Computed values

LDA predicts that Mo2C (molybdenum hemicarbide) (R-3m) has a V/N of 12.0 Å^3/atom.
r2SCAN gives MoNiAl2 (Fm-3m) a resistivity ρ at 300 K of 38.2 uOhm cm.
r2SCAN predicts that Pb3Sn3S2Se4 (P-3m1) (+2.25% uniaxial strain along [1-100], other dimensions held) has an average distance from each atom to its closest neighbor of 3.007 Å, a shortest center-to-vertex distance in the Pb coordination polyhedron of 2.993 Å and a d_max from Pb to its first coordination shell of 3.108 Å.
LDA predicts that D03-ordered triiron aluminide has a DOS within ~0.2 eV of E_F of 1.267 states/eV per atom, a ⟨v_F⟩ of 1.513 10⁵ m/s and a spin polarisation near the Fermi level of 50.48 %.
HSE06 predicts that Tl2BaCd2O4 (C2/m) has a lowest Γ-point phonon frequency excluding acoustic modes (imaginary reported as negative) of 12.15 cm^-1.
r2SCAN+D3(BJ)+SOC gives Be3Zn5S8 (P3m1) (remark: doubtful: it includes the strain energy of another functional's geometry) a formation energy per atom of -1.07 eV/atom.
HSE12 predicts that BaSrInGaAl2 (Imm2) has a V/N of 28.4 Å^3/atom.
LDA predicts that ZnRh2NiC (P4/mmm) has a V/N of 11.6 Å^3/atom.
r2SCAN gives TiSe2 (titanium(IV) selenide) (Pbcn) (-0.8% biaxial strain in the (001) plane) an a of 5.681 Å, a cell length b of 7.323 Å, a cell length c of 6.301 Å, a calculated density of 5.214 g/cc, an average distance from each atom to its closest neighbor of 2.463 Å and a shortest center-to-vertex distance in the Ti coordination polyhedron of 2.463 Å. Measurements on unstrained TiSe2 (hexagonal, P-3m1) find a density of 5.26 g/cm³.
PBEsol gives MnCr2SnO6 (R3) a V/N of 10.5 Å^3/atom.
r2SCAN predicts that SiSn (Cm) (at 1.5 GPa) has an a of 13.94 Å, a cell length b of 4.177 Å, a cell length c of 5.977 Å, a calculated density of 4.637 g/cc, an average distance from each atom to its closest neighbor of 2.475 Å and a shortest center-to-vertex distance in the Sn coordination polyhedron of 2.579 Å.
BLYP predicts that WSi2 (tungsten silicide) (Fmmm) has a DOS within ~0.4 eV of E_F of 0.127 states/eV per atom.
EAM (force field) predicts that Ta7W (Cmmm) has a V/N of 17.7 Å^3/atom.
r2SCAN+D3(BJ)-ATM predicts that SrAlSiO4F (C2/c) has a V/N of 11.4 Å^3/atom.
HSE06 gives ScNi4Cu (F-43m) (at 4 GPa) a lowest Γ-point phonon frequency excluding acoustic modes (imaginary reported as negative) of 122.3 cm^-1.
r2SCAN predicts that ZrPtIn (P-62m) has a DOS within ~0.2 eV of E_F of 0.255 states/eV per atom, a G_H of 67.20 GPa, an E_VRH of 175.9 GPa, a second-order elastic constant C11 of 248.4 GPa, a second-order elastic constant C12 of 116.0 GPa and a second-order elastic constant C13 of 118.4 GPa.
AM05 gives CsKSb2O4 (C2) (remark: doubtful: it relaxed to a cell whose proportions differ from the given one's by over 8%) a formation energy per atom of -1.48 eV/atom.
PBEsol gives TiSi2C3 (P3m1) (remark: doubtful) an electron effective mass of 0.83 m0.
rev-vdW-DF2 gives Ge2SeTe (R3m) (+2% biaxial strain in the (0001) plane) a V/N of 27.3 Å^3/atom.
HSE06 gives Mg2SnSiN4 (I-42m) (at 5 GPa) a calculated band-gap energy of 2.89 eV.
HSE06 gives Fe4Ga4SiGe (C2/m) (remark: not the ground state) a DOS within ~0.4 eV of E_F of 0.320 states/eV per atom, a spin polarisation near the Fermi level of -4.43 % and a maximum spin magnetic moment on a single atom of 2.790 μB.
MACE-MPA-0 (machine-learned potential) gives Zr3N2S (P63/mmc) an incompressibility of 204 GPa.
r2SCAN predicts that Nb5Cr (Cmmm) (-3.6% biaxial strain in the (010) plane) has a V/N of 16.7 Å^3/atom.
HSE06 gives MgCdS2 (R3m) (at 3 GPa) a calculated band-gap energy of 3.11 eV.